First-principles data

r²SCAN+rVV10 run on (Li, Ta)-codoped w-GaN with Li on 16.7% and Ta on 16.7% of cation sites, zero stress, one Ga32Li8Ta8N48 special quasirandom structure (SQS) finished: mean in-plane Born effective charge of N (plane normal to c) = -2.67 e, mean Z*zz of N (z ∥ c) = -2.91 e